HSE06-D3(BJ)//r2SCAN+rVV10 predicts that the etch step Br2(g) → Br (on a further H) + Br (on a further Si), with the surface's Si-Si and Si-H parted, which frees HBr (the first reaction of Br2 near the Si-Si back bond of (*Si)2SiBr2; once the site has reacted with 1 HBr) on Si(111) whose top-layer Si atoms each carry one H (1.15 nm² cell) (remark: r2SCAN+rVV10 missed its lab check on barriers; another bond may react more easily) has a forward activation barrier starting from the adsorbed reactant of 0.95 eV, an energy of the TS referenced to the separated reactants of 0.49 eV, a reverse reaction barrier of 0.67 eV and an effective activation energy E_a,eff (largest uphill climb from any state to a later one) of 0.95 eV.
HSE06-D3(BJ)//r2SCAN+rVV10 with a CCSD(T) cluster correction predicts that the etch step (*O)3Si(NH2) + HF(g) + H2O(g) → (*O)2SiF(NH2) + *OH + H2O(g) (HF breaking the Si-O back bond, with H2O as the proton's relay) on single-silanol-terminated (101) surface of α-cristobalite SiO2 with a hydroxyl density of 4.9 nm⁻² (1.63 nm² cell) (remark: r2SCAN+rVV10 missed its lab check on barriers) has an E(TS) − E(adsorbed reactants) of 1.12 eV, a ΔE‡ measured from the separated reactants of -0.05 eV and a transition-state energy relative to the adsorbed products of 0.09 eV.